At the LDA level, beta-cristobalite silicon dioxide in I-42d (+2% (001) biaxial strain) shows a directionally averaged hole effective mass (harmonic mean) of 2.567 m0, an E_strain of 1.114 meV atom⁻¹ and an average in-plane stress (tensile positive) of 0.659 GPa. According to mBJ, T2-MgAl2C2 in P-3m1 (uniaxial [11-20] strain of +2%, laterally clamped) (remark: doubtful) has a directionally averaged hole effective mass (harmonic mean) of 0.668 m0. At the revPBE+D3(BJ) level, zinc-blende ZnS in F-43m (at 5 GPa) shows a directionally averaged hole effective mass (harmonic mean) of 0.380 m0. As measured, ZnS (zincblende, F-43m) at ambient pressure has a hole mass of 0.59 m_e (300 K). At the PBEsol level, rock-salt calcium monoselenide shows a directionally averaged hole effective mass (harmonic mean) of 0.373 m0, a G_Hill of 34.70 GPa, a modulus of elasticity (Hill average) of 85.19 GPa, a C11 of 118.6 GPa, a C12 of 18.85 GPa and a C44 of 27.12 GPa. At the PBEsol level, SrAlGeH in P3m1 (+2% biaxial strain in the (0001) plane) shows a directionally averaged hole effective mass (harmonic mean) of 0.719 m0, a G_Hill of 39.67 GPa, a modulus of elasticity (Hill average) of 92.04 GPa, a C11 of 126.8 GPa and a C12 of 28.32 GPa. According to PBEsol, Al1 B2 N3 in I-4m2 (-0.8% (001) biaxial strain) (remark: doubtful) has a directionally averaged hole effective mass (harmonic mean) of 0.777 m0. According to LDA, AlB2N2P in I-4m2 (+1.2% biaxial strain in the (001) plane) has a directionally averaged hole effective mass (harmonic mean) of 0.393 m0, an E_strain of 3.393 meV atom⁻¹ and an average in-plane stress (tensile positive) of 4.913 GPa. At the LDA level, boron nitride in F-43m (+1% (001) biaxial strain) shows a directionally averaged hole effective mass (harmonic mean) of 0.520 m0. At the r2SCAN level, As1 Co1 Ti1 in F-43m (in the TiCoSb lattice) shows a directionally averaged hole effective mass (harmonic mean) of 0.624 m0 and a largest on-site spin moment of 0.000 μ_B. According to PBEsol, aluminium arsenide (uniaxial strain ε = -3.6% along [110]) has a directionally averaged hole effective mass (harmonic mean) of 0.237 m0, an E_strain of 10.38 meV atom⁻¹ and a longitudinal stress in uniaxial tension (+) or compression (−) of -4.072 GPa. At the mBJ+SOC level, KLiTe in P4/nmm (remark: doubtful) shows a directionally averaged hole effective mass (harmonic mean) of 0.845 m0. At the PBEsol level, As1 B3 Sb2 in Imm2 shows a directionally averaged hole effective mass (harmonic mean) of 0.214 m0, a G_Hill of 96.41 GPa, a modulus of elasticity (Hill average) of 226.3 GPa, a maximum zone-centre phonon frequency ω_max of the modelled cell of 670.7 cm-1, a formation energy referenced to the F-43m phases of BAs and BSb of 34.59 meV atom⁻¹ and a νH of 0.173. According to LDA, As1 Ca2 Cl1 in R-3m has a directionally averaged hole effective mass (harmonic mean) of 0.531 m0. According to PW91, antifluorite dilithium selenide in Fm-3m (at p = 1.5 GPa) has a directionally averaged hole effective mass (harmonic mean) of 0.575 m0. According to PBEsol, Al2 In1 Sb3 in I-4m2 has a directionally averaged hole effective mass (harmonic mean) of 0.116 m0. According to PBEsol, calcite CaCO3 in R-3c has a directionally averaged hole effective mass (harmonic mean) of 2.449 m0.